Calculated properties

[RPBE at r2SCAN's lattice] alpha-GaN, nearest-neighbor P_N–P_N pair, charge 0, Cs symmetry, local vibrational mode: the 2nd highest of 4, in a phonon gap (remark: its lab check passed, but had no case like this): harmonic wavenumber = 478 cm-1
[PBEsol] amorphous SiO2 surface carrying 4.1 × 10¹⁴ OH/cm², band of the antisymmetric Si-Cl stretch of Cl bonded to Si (one mode per cell) at the reacting site after the step O-H* + Si(nPr)Cl3 → O-Si(nPr)Cl2* + HCl, 1.5 nm² cell (remark: such values missed their lab check in r2SCAN+rVV10; one small patch, and a learned potential made the glass; the product may have lower forms): harmonic wavenumber = 554 cm-1
[r2SCAN+rVV10] clean Si(001)-(2×1) surface, band of the antisymmetric Si-Cl stretch of Cl bonded to Si (2 modes per cell) at the reacting site after the step SiHCl3(g) → SiCl3* + H* (at the two atoms of one dimer (bare Ge and bare Ge)), 2.4 nm² cell (remark: the product may have lower forms): harmonic wavenumber (intensity-weighted mean) = 567 cm-1, harmonic wavenumber with D in place of H = 567 cm-1
[PBEsol] hydroxylated monoclinic HfO2(-111), with 2.3 terminal OH and 2.3 bridging OH per nm², band of the bend of OH bonded to two Hf (the higher in wavenumber of 2 such; 2 modes per cell) at the reacting site before the step O-H* + SiH3(NSi2H6) → O-SiH3* + disilazane, 1.3 nm² cell (remark: such values missed their lab check in r2SCAN+rVV10): harmonic wavenumber (intensity-weighted mean) = 1139 cm-1
[RPBE] 2H-WS2, nearest-neighbor H_i–Cl_S pair, 2H polytype, at the measured lattice, charge -1, Cs symmetry, local vibrational mode: the 2nd highest of 5: harmonic wavenumber = 1312 cm-1
[PBEsol] β-Si3N4(0001) with 6.0 NH2/nm² and 6.0 NH/nm², band of the rock of CH3 bonded to N (the 3rd highest in wavenumber of 3 such; 2 modes per cell) at the reacting site after the step N-H* + Mo(NtBu)2(NMe2)2 → N-Mo(NtBu)2(NMe2)* + HNMe2, 1.5 nm² cell (remark: such values missed their lab check in r2SCAN+rVV10; the product may have lower forms): harmonic wavenumber (intensity-weighted mean) = 1033 cm-1
[rev-vdW-DF2] bare (110)-oriented Mo, band of the symmetric Mo-C stretch of CH3 bonded to three Mo (one mode per cell) at the reacting site after the step AlMe3 → AlMe2* + Me*, 1.1 nm² cell (remark: such values missed their lab check in r2SCAN+rVV10; the product may have lower forms): harmonic wavenumber = 396 cm-1
[r2SCAN+rVV10] amorphous InGaZnO4 surface carrying 6.9 × 10¹⁴ OH/cm², band of the In-O stretch of OH bonded to Al and In (mixed with the skeletal bend at Al bonded to two C and two O; one mode per cell) at the reacting site after the step O-H* + AlMe3 → O-AlMe2* + CH4, 1.2 nm² cell (remark: such values missed their lab check in r2SCAN+rVV10; one small patch, and a learned potential made the glass; the product may have lower forms): harmonic wavenumber = 364 cm-1
[rev-vdW-DF2] bare (111)-oriented Al, band of the rock of CH3 bonded to Si (mixed with the antisymmetric Si-C stretch of CH3 bonded to Si; the 2nd highest in wavenumber of 3 such; 2 modes per cell) at the reacting site after the step SiMe3(NMe2) → SiMe3* + NMe2*, 1.1 nm² cell (remark: such values missed their lab check in r2SCAN+rVV10; the product may have lower forms): harmonic wavenumber (intensity-weighted mean) = 708 cm-1
[PBEsol] ruthenium(0001) carrying a quarter monolayer of oxygen in hcp hollows, (2×2), band of the Al-C stretch of CH3 bonded to Al and Ru (mixed with the Al-O stretch of O bonded to Al and three Ru; the higher in wavenumber of 2 such; one mode per cell) at the reacting site after the step AlMe3 → AlMe2* + Me*, 1.0 nm² cell (remark: such values missed their lab check in r2SCAN+rVV10; the product may have lower forms): harmonic wavenumber = 551 cm-1
[r2SCAN] wurtzite ZnO (P6_3mc, #186), nearest-neighbor S_O–Na_Zn pair, charge +3, C1 but nearly Cs symmetry, local vibrational mode: the 5th highest of 6 found about its light atoms, in a phonon gap (remark: its lab check passed, but had no case like this; further local modes may be missing): harmonic wavenumber = 313 cm-1, harmonic wavenumber (³⁴S in place of ³²S at the defect's S) = 312 cm-1